Computed values

formula; symmetry; system; method; remark; result
rutile GeO2; P42/mnm; Tc on Ge's site, charge -1, spin 1, about D2h symmetry, nucleus: O with 2 Ge at 1.84 Å and 1 Tc at 2.00 Å, 2.0 Å from the atom with the most spin, mean of 2 alike; PBEsol on HSE06 geometries; -; "isotropic ¹⁷O hyperfine coupling a 5.02 MHz; axial ¹⁷O hyperfine coupling b (A∥ = a + 2b) -3.33 MHz; quadrupole coupling eQVzz/h of ¹⁷O 6.87 MHz; net spin on the atom (in its Voronoi cell) 0.079 electrons"
alpha-Al2O3; -; vacancy on the Al sublattice adjacent to a Zn-on-Al substitution (V_Al–Zn_Al), charge -1, spin 3/2, about C1 symmetry, nucleus: O with 3 Al at 1.87 to 1.93 Å, 3.26 Å from the atom with the most spin; r2SCAN on HSE06 geometries; "the ground state is unsure; in a test radical the isotropic part was over 25% off the all-electron value"; "isotropic ¹⁷O hyperfine coupling a -29.9 MHz; axial ¹⁷O hyperfine coupling b (A∥ = a + 2b) -36.6 MHz"
antiferrodistortive SrTiO3; -; Sc-on-Ti substitution adjacent to a Na-on-Sr substitution (Sc_Ti–Na_Sr), charge -1, spin 1/2, about C1 symmetry, nucleus: O with 2 Ti at 1.92 to 2.01 Å and 2 Sr at 2.65 to 2.71 Å, 2.7 Å from the atom with the most spin; DD-PBE0 on HSE06 geometries; "this charge is never the stable one; some of the distortion may be the host's own"; "isotropic ¹⁷O hyperfine coupling a -4.80 MHz; axial ¹⁷O hyperfine coupling b (A∥ = a + 2b) -7.31 MHz; quadrupole coupling eQVzz/h of ¹⁷O -1.40 MHz; net spin on the atom (in its Voronoi cell) 0.042 electrons"
rutile TiO2; P42/mnm; Pd on Ti's site, charge +1, spin 1/2, about C1 symmetry, nucleus: O with 3 Ti at 1.92 to 2.05 Å, 2.76 Å from the atom with the most spin, mean of 2 alike; PBEsol on HSE06 geometries; a lower, rearranged state exists; "isotropic ¹⁷O hyperfine coupling a -1.69 MHz; axial ¹⁷O hyperfine coupling b (A∥ = a + 2b) -4.66 MHz; quadrupole coupling eQVzz/h of ¹⁷O 0.98 MHz; net spin on the atom (in its Voronoi cell) 0.028 electrons"
monoclinic ZrO2; No. 14; Rh-on-Zr substitution (Rh_Zr), charge +1, spin 1, about C1 symmetry, nucleus: O with 1 Rh at 2.03 Å and 3 Zr at 2.19 to 2.32 Å, 2.03 Å from the atom with the most spin; HSE06; -; "isotropic ¹⁷O hyperfine coupling a -0.01 MHz; axial ¹⁷O hyperfine coupling b (A∥ = a + 2b) 2.81 MHz; quadrupole coupling eQVzz/h of ¹⁷O -4.29 MHz; field-gradient asymmetry η 0.17; net spin on the atom (in its Voronoi cell) 0.044 electrons; net p spin on the atom (in its PAW sphere) 0.031 electrons"
HfZrO4; No. 7; Ta-on-Hf substitution adjacent to an Al-on-Zr substitution (Ta_Hf–Al_Zr), polar orthorhombic phase, Hf and Zr in alternate (001) planes, charge +1, spin 1/2, about C1 symmetry, nucleus: O with 1 Al at 1.98 Å, 1 Zr at 2.04 Å and 1 Hf at 2.15 Å, 2.43 Å from the atom with the most spin; r2SCAN on HSE06 geometries; "a lower, rearranged state exists; in a test radical the isotropic part was over 25% off the all-electron value"; "isotropic ¹⁷O hyperfine coupling a -32.0 MHz; axial ¹⁷O hyperfine coupling b (A∥ = a + 2b) -25.5 MHz"
zircon-type HfSiO4; -; vacancy on the Si sublattice (V_Si), charge +2, spin 2, about Cs symmetry, nucleus: O with 1 Si at 1.86 Å and 2 Hf at 2.28 to 2.30 Å, 4.56 Å from the atom with the most spin, mean of 2 alike; r2SCAN on HSE06 geometries; "a lower, rearranged state exists; the state is in doubt; in a test radical the isotropic part was over 25% off the all-electron value"; "isotropic ¹⁷O hyperfine coupling a -23.9 MHz; axial ¹⁷O hyperfine coupling b (A∥ = a + 2b) -29.4 MHz"
monoclinic HfO2; P21/c; Sn on Hf's site next to Zr on Hf's site, charge -1, spin 1/2, about C1 symmetry, nucleus: O with 3 Hf at 2.12 to 2.19 Å and 1 Sn at 2.31 Å, 2.31 Å from the atom with the most spin; HSE06; this charge is never the stable one; "isotropic ¹⁷O hyperfine coupling a -105 MHz; axial ¹⁷O hyperfine coupling b (A∥ = a + 2b) -12.0 MHz; quadrupole coupling eQVzz/h of ¹⁷O -0.83 MHz; field-gradient asymmetry η 0.37; net spin on the atom (in its Voronoi cell) 0.093 electrons; net s spin on the atom (in its PAW sphere) 0.012 electrons"